Calculated properties

With r2SCAN, we obtain for Hf2Rh5Sb (Pbam) a real part of the dielectric constant at a wavelength of 633 nm of 12 and an ε″(633 nm) of 28.
Calculations on Ti$_8$FeGa$_2$ (Immm) with r2SCAN yield a magnetization M of 0.00 μB/atom.
With r2SCAN, we obtain for Rh$_5$CuZn$_2$B$_2$ (P4/mbm) a Bader partial charge averaged over Rh sites of -0.34 e, a Bader partial charge averaged over Cu sites of 0.07 e, a Bader partial charge averaged over Zn sites of 0.65 e and a Bader partial charge averaged over B sites of 0.15 e.
Calculations on YNiP (P63/mmc) with r2SCAN yield a closest Ni–P contact distance of 2.23 angstrom and a closest Y–Ni contact distance of 2.96 angstrom.